Simulation summary

crystal	symmetry	case	method	remark	result	experimental value
KTbS2	R-3m	S vacancy	HSE	further charges may be stable; 4f levels left out	trap level Et − Ev (+/2+) 2.00 eV; trap depth Ec − Et (+/2+) 1.20 eV; trap level Et − Ev (0/+) 2.86 eV; trap depth Ec − Et (0/+) 0.34 eV	-
InGaO₃	R3̄	-	r²SCAN	-	shortest Ga–O bond length 1.95 Å; shortest In–O bond length 2.11 Å	-
HoMgIn	P6̄2m	(112̄1) slab, terminated by MgIn over Ho	r²SCAN	-	workfunction 3.79 eV	-
Bi₂Mg₄O₉	P3̄c1	missing oxygen atom (V_O), at (x, y, z) = (0.03, 0.37, 0.92), Wyckoff 12g	r2SCAN with HSE06 band edges	further charges may be stable	0–0 transition energy for electron capture starting from charge state +2 1.68 eV; relaxation energy for electron capture in charge state +2 0.89 eV; average phonon energy for electron capture in charge state +2 49 meV; lower-bound estimate of the Huang–Rhys parameter S for electron trapping in charge state +2 18.4; classical barrier for electron capture by multiphonon emission at a center of charge +2 0.17 eV; emission maximum assuming radiative electron capture by a center of charge +2 0.79 eV	-
CdS	P6₃mc	(101̄0) slab, terminated by CdS over CdS, from the bulk band edges	HSE	-	EA 4.82 eV	CdS (wurtzite, P63mc): electron affinity 4.73 eV
Ca6Se5S	C2/m	(010) surface, ending in Ca2Se2 over Ca2SeS, from the bulk band edges	HSE	-	VBM depth below vacuum 5.46 eV	-
CdZn₄O₅	I4̄m2	aluminum substitutional on zinc (Al_Zn), on the 4e position, fractional coordinates 0, 0, 0.39	HSE	-	trap level Et − Ev (0/+) 1.86 eV; trap depth Ec − Et (0/+) 0.02 eV	-
zinc-blende ZnS	F-43m	Ag on Zn's site	HSE	-	trap level Et − Ev (0/+) 0.03 eV; trap depth Ec − Et (0/+) 3.34 eV; trap level Et − Ev (-/0) 0.60 eV; trap depth Ec − Et (-/0) 2.78 eV	ZnS (phase not stated): defect level above the valence band 720 meV (for Ag, acceptor)
Ba₂HfTiO₆	P4mm	aluminum substitutional on hafnium (Al_Hf)	r2SCAN with HSE06 band edges	-	trap level Et − Ev (-/0) 0.68 eV; trap depth Ec − Et (-/0) 3.37 eV	-
ThTi₂O₆	C2/c	(111) slab, terminated by O over O and TiO₂, from the bulk band edges	HSE	-	VBM depth below vacuum 8.00 eV	-
baddeleyite TiO₂	-	oxygen interstitial (Oᵢ)	r2SCAN with HSE06 band edges	-	unpaired electron number in the q = +2 state 0.00; unpaired electron number in the q = +1 state 1; unpaired electron number in the q = 0 state 0.00; unpaired electron number in the q = -2 state 0.00	-
HgGa₄P₄Se	R3m	selenium-on-phosphorus antisite (Se_P), lattice site 3a (0 0 0.05), growth environment most favourable for its incorporation	r2SCAN with HSE06 band edges	further charges may be stable	defect formation energy at mid-gap 0.65 eV	-
FeV3O8	Cm	(010) surface, ending in FeV3O8 over FeV3O8	r2SCAN+U	-	atom-projected moment m of the Fe atoms closest to the surface 3.78 μ_B	-
LuMoO₄	C2/c	(111̄) slab, terminated by half a plane of O over Mo, from the bulk band edges	HSE	-	EA 5.61 eV	-
La₂YMg₆	P6/mmm	(112̄0) slab, terminated by Mg (out of 3 Mg) over 2 Mg (out of 3 Mg) and La₂Y	r²SCAN	-	workfunction 3.35 eV	-
BaSrZn2O2Se2	P3m1	Ba vacancy, in the growth that favours it most	r2SCAN with HSE06 band edges	-	defect formation energy at mid-gap 2.03 eV	-
Ba₈Pd₃Ag	R3̄m	-	r2SCAN+rVV10	-	layer strain upon isolation from the bulk 0.5 %; interlayer distance in the bulk crystal 7.26 Å; minimum interlayer atom–atom distance 4.59 Å	-
La₃MnGaS₇	P6₃	(112̄0) slab, terminated by La over LaS₂, from the bulk band edges	r²SCAN	-	EA 1.90 eV	-
BaCaMgSbP	Cmc21	Ca vacancy	HSE	further charges may be stable	trap level Et − Ev (2-/2+) 0.21 eV; trap depth Ec − Et (2-/2+) 1.09 eV	-
BaTe₃	P4̄2₁m	(110) slab, terminated by half a plane of Ba over Te	r2SCAN+rVV10	-	specific surface energy 0.59 J/m^2	-
Na(H₃PO₄)(HSO₄)	P2₁	(101̄) slab, terminated by NaHO over O, from the bulk band edges	HSE	-	EA 0.84 eV	-
HgTe0.371S0.629	F-43m	random alloy	r2SCAN+rVV10	-	E_mix 18.2 meV per atom; alloy interaction parameter 0.156 eV per shared site; D_calc 7.78 g/cm3; relative excess volume V^E/V_Vegard -0.6 %	-
BaNi(SO₄)₂	C2/m	(110) slab, terminated by O over S, O and 2 O, from the bulk band edges	r2SCAN+U	-	VBM depth below vacuum 9.10 eV	-
ZnRh₂Se₄	Fd3̄m	aluminum substitutional on zinc (Al_Zn)	HSE	-	trap level Et − Ev (0/+) 1.23 eV; trap depth Ec − Et (0/+) 0.10 eV	-